| compound | space group | case | functional | remark | electron effective mass m* [m0] | experiment |
|---|---|---|---|---|---|---|
| C9H4ClN3S2 | P21/c | - | mTASK | - | 6.54 | - |
| Al4TeSe5 | C2 | - | GGA-PBEsol | - | 0.09 | - |
| Pb3CdTe4 | R-3m | +1.2% biaxial strain in the (0001) plane | r²SCAN | - | 0.15 | - |
| wurtzite GaP | - | +4.5% [1-100]/[0001] shear strain | GGA-PBEsol | doubtful | 0.29 | unstrained GaP (F-43m): electron mass = 0.35 m_e (298 K) |
| CsLuCdSe3 | Cmcm | - | SCAN | doubtful | 0.25 | - |
| Cs4MgCdGe2 | C2/m | - | r²SCAN | - | 0.45 | - |
| Li4Bi2Al2Se3S5 | P1 | - | r²SCAN | - | 0.54 | - |
| TiSSe | I212121 | uniaxial [010] strain of -1% | GFN1-xTB (tight binding) | doubtful: it relaxed to a cell whose proportions differ from the given one's by over 8% | 2.87 | - |
| Li4OBr2 | I4/mmm | +1% (110) biaxial strain | r2SCAN-L | - | 0.46 | - |
| GeCO4 | I-4 | - | optPBE-vdW | - | 0.64 | - |
| Sr2SiO4 | I4/mmm | - | r²SCAN | - | 0.54 | - |
| HgS | Pnma | - | rev-vdW-DF2 | - | 0.32 | HgS (β, F-43m): electron mass = 0.028 m_e |
| Rb4O8ICl3 | Imm2 | uniaxial [010] strain of +1% | GGA-PBEsol | doubtful | 0.83 | - |
| Cs2MgSi | Cmcm | - | SOGGA | - | 0.39 | - |
| TlInF6 | R-3 | - | r²SCAN | - | 0.53 | - |
| Na2CdGeSe3Te | Cm | - | GGA-PBEsol | - | 0.15 | - |
| dry ice (CO2) | - | uniaxial [110] strain of +3% | r2SCAN+D3(BJ) | - | 0.70 | - |
| SrCaTi2N4 | P4mm | - | r²SCAN | doubtful | 0.31 | - |
| Li2ZnBr2I2 | P1 | - | HSE | - | 0.39 | - |
| C8H6N2O2Se4 | P-1 | - | r2SCAN+D3(BJ) | doubtful | 0.68 | - |
| KNaTlPO4 | I-4 | - | HSE | - | 0.80 | - |
| MgZn4S3Se2 | R3m | - | GGA-PBEsol | - | 0.15 | - |
| C10H8N2 | P21/c | under 3 GPa | r2SCAN+D3(BJ) | - | 3.30 | - |
| GeH3BCl5NSi | P21/m | under 1 GPa | rVV10 | - | 2.04 | - |
| Zr2Pt2GaBi | I-42d | +1% biaxial strain in the (110) plane | GGA-PBEsol | - | 0.81 | - |
| CsRb3Pd2H8 | P-4 | at 2 GPa | HLE17 | - | 1.18 | - |
| Ga4AlBP4Sb2 | Cm | - | r2SCAN+SOC | - | 0.28 | - |
| CsKPdSi2 | P-6m2 | - | r²SCAN | - | 0.34 | - |
| Al2TaNbO8 | Cm | -3% (100) biaxial strain | GGA-PBEsol | doubtful | 1.67 | - |
| ZnO | R3m | -1% (10-10) biaxial strain | PBEsol+D3 | - | 0.15 | unstrained ZnO (wurtzite, P63mc): electron mass = 0.24 m_e |
| CsAgAu2Se2 | C2/m | -1.6% (001) biaxial strain | r²SCAN | doubtful | 0.38 | - |
| SrCaSnPbTe4 | P2/m | uniaxial [010] strain of +1% | MVS | - | 0.28 | - |